Simulation summary

Within GW (G₀W₀@LDA), trigonal RbAu3O2 (#164) (remark: doubtful: the step to a band edge, which was taken from another method's bands, may not hold here) is found to have a calculated Eg (direct) of 3.161 eV. Within RPBE+D3, tetragonal Ce2TeS (#123) is found to have an average Fermi velocity of 0.992 10⁵ m/s and a maximum spin magnetic moment on a single atom of 0.748 μB.